Simulation summary

| crystal | system | functional | remark | electronic energy of the quintet relative to the singlet [eV] |
|---|---|---|---|---|
| gaseous Co(EtCp)(OH)⁺ | singlet, cation of: (ethylcyclopentadienyl)(hydroxo)cobalt | PBE0-D3(BJ)//ωB97X-D3(BJ) | a ground state's spin is unsure | 0.29 |